MS1 run on NpYSb2 in #123 finished: density of states within about 0.2 eV of the Fermi energy = 1.116 states/eV per atom, Fermi-surface average of vF = 1.191 10⁵ m/s, near-EF spin polarization = 88.17 %, largest local spin magnetic moment μ_spin = 3.744 μB
r2SCAN run on BiMgCa, slab model of the (100) surface, thickness t ≈ 9 Å (ordered-cell indices), Sr substitution at the outermost Ca sites finished: density of states within about 0.2 eV of the Fermi energy = 0.372 states/eV per atom
LDA run on AlIn2Sb3 in #59, (100)-oriented surface, t_film = 12.5 Å finished: density of states within about 0.2 eV of the Fermi energy = 0.438 states/eV per atom
SG4 run on ZnMgSrGe2 in #119 finished: density of states within about 0.2 eV of the Fermi energy = 0.344 states/eV per atom
r2SCAN run on PtRhGe2 in #31, (010)-oriented surface, t_film = 16.6 Å finished: density of states within about 0.2 eV of the Fermi energy = 0.397 states/eV per atom
PBEsol run on PdZr2Ge2 in #127, (100)-oriented surface, t_film = 6.6 Å (remark: doubtful: the average over energy may be far from the value at the Fermi level itself, and can even change the other way) finished: density of states within about 0.2 eV of the Fermi energy = 0.601 states/eV per atom
vdW-DF3-opt2 run on Pd3Pt3Mo in #176, (0001)-oriented surface, t_film = 4.5 Å finished: density of states within about 0.2 eV of the Fermi energy = 1.241 states/eV per atom
rVV10 run on MoZrS2Te2 in #8, 2D form, thickness 1 layer finished: density of states within about 0.2 eV of the Fermi energy = 0.887 states/eV per atom
r2SCAN run on Al5TaTi4 in #10, (110)-oriented surface, t_film = 7.7 Å finished: density of states within about 0.2 eV of the Fermi energy = 0.848 states/eV per atom
r2SCAN run on Ni7HfAs2 in #139, (100)-oriented surface, t_film = 7.4 Å finished: density of states within about 0.2 eV of the Fermi energy = 0.738 states/eV per atom
PBEsol run on Cu4Pt5 in #139, (110)-oriented surface, t_film = 11.4 Å finished: density of states within about 0.2 eV of the Fermi energy = 0.994 states/eV per atom
HSE06 run on BiIn4 in #12, (010)-oriented surface, t_film = 4.7 Å finished: density of states within about 0.2 eV of the Fermi energy = 0.303 states/eV per atom
PBEsol run on NbTiSi in #189, (10-10)-oriented surface, t_film = 17.6 Å finished: density of states within about 0.2 eV of the Fermi energy = 0.713 states/eV per atom
r2SCAN run on Al2Pt4YMg in #166, (11-20)-oriented surface, t_film = 8.6 Å finished: density of states within about 0.2 eV of the Fermi energy = 0.397 states/eV per atom
PBEsol run on InAuLa, slab model of the (001) surface, thickness t ≈ 12 Å (ordered-cell indices), Ca substitution at the outermost La sites finished: density of states within about 0.2 eV of the Fermi energy = 0.727 states/eV per atom
EV93 run on Sn2AuPdLa in #11, (010)-oriented surface, t_film = 9.2 Å finished: density of states within about 0.2 eV of the Fermi energy = 0.578 states/eV per atom
HSE12s run on Ni3GeSi2, (001) film, about 8 Å thick ({101} on the underlying tetragonal axes) finished: density of states within about 0.2 eV of the Fermi energy = 0.326 states/eV per atom
HSE06 run on AlHfC2 in #123 finished: density of states within about 0.2 eV of the Fermi energy = 0.506 states/eV per atom, Fermi-surface average of vF = 4.850 10⁵ m/s
PBEsol run on Zr3NO in #148, (0001)-oriented surface, t_film = 5.2 Å finished: density of states within about 0.2 eV of the Fermi energy = 0.734 states/eV per atom
r2SCAN+SOC run on AgBa5 in #123 finished: density of states within about 0.2 eV of the Fermi energy = 1.295 states/eV per atom
PBEsol run on Co2Mn in #63 finished: density of states within about 0.2 eV of the Fermi energy = 1.173 states/eV per atom
HSEsol run on TaPd2 in I4/mmm, (001) surface, 4.2 Å film finished: density of states within about 0.2 eV of the Fermi energy = 0.877 states/eV per atom
LDA run on ZnTa2Ti2 in #69 finished: density of states within about 0.2 eV of the Fermi energy = 1.268 states/eV per atom
HSE06 run on FeCo5 in P-3m1 finished: density of states within about 0.2 eV of the Fermi energy = 0.373 states/eV per atom, near-EF spin polarization = -40.89 %, largest local spin magnetic moment μ_spin = 3.211 μB
GAM run on Al2AuPtLa in #129, (100)-oriented surface, t_film = 4.4 Å finished: density of states within about 0.2 eV of the Fermi energy = 0.614 states/eV per atom
rev-vdW-DF2 run on Ga2SbS4 in #87, (100)-oriented surface, t_film = 7.2 Å finished: density of states within about 0.2 eV of the Fermi energy = 0.679 states/eV per atom
HSE06 run on WNb2HfN4 in #187 finished: density of states within about 0.2 eV of the Fermi energy = 0.304 states/eV per atom
HSE06 run on CaBe2Ge2-type Ir2TbSi2 finished: density of states within about 0.2 eV of the Fermi energy = 0.380 states/eV per atom, near-EF spin polarization = 0.66 %, largest local spin magnetic moment μ_spin = 6.086 μB; vs measured: Ir2TbSi2 (I, I4/mmm): ordered moment 8.1 μB (for Tb)
HSE06 run on ZnPdMg3, slab model of the (110) surface, thickness t ≈ 9 Å (ordered-cell indices), Al substitution at the outermost Mg sites finished: density of states within about 0.2 eV of the Fermi energy = 0.287 states/eV per atom
HSE06 run on Nb4W5Mo in P4/mmm, (101) surface, 12.5 Å film finished: density of states within about 0.2 eV of the Fermi energy = 0.601 states/eV per atom
r2SCAN-L run on Sc2PTe2 in R-3m, sheet, 1 layer finished: density of states within about 0.2 eV of the Fermi energy = 0.497 states/eV per atom
HSE06 run on Sc5CO5 in #12, (100)-oriented surface, t_film = 14.2 Å finished: density of states within about 0.2 eV of the Fermi energy = 0.343 states/eV per atom